Simulation summary

When a Ga dangling bond (backed by three N) with added SH near the interface of Al2O3 on Al0.25Ga0.75N(0001) (0.8 Å deep in Al0.25Ga0.75N, interface 1, Ga-face (0001) Al0.25Ga0.75N/Al2O3) is calculated with HISS (remark: one site in one model; the site was built around H, so may be tight; a lower structure may be missing; its depth differs with its charge; not checked against measurements), the E_bind (>0 = bound) relative to free SH•, charge 0 before and after is 1.81 eV, the E_bind (gas-phase SH radical reference, >0 = bound), E_F at midgap of Al0.25Ga0.75N is 0.63 eV and the ΔE_b (positive if bound) relative to a free SH radical for E_F = E_CBM(Al0.25Ga0.75N) is 1.20 eV.